First-principles data

Calculations on interstitial oxygen near the interface between amorphous HfO2 and the underlying amorphous In2O3 (inside the amorphous HfO2 film, 0.3 Å off interface 2, +2 state bonded to 1 hafnium and 2 oxygen, -2 state bonded to 3 hafnium) with TASK (remark: one site in one model; a metastable level in HSE06; not converged with the cell's size; its depth differs with its charge; the same calculation in HSE06 missed its lab check) yield a thermodynamic charge-state transition energy (0/-1) measured from the valence band top of amorphous In2O3 of 1.28 eV.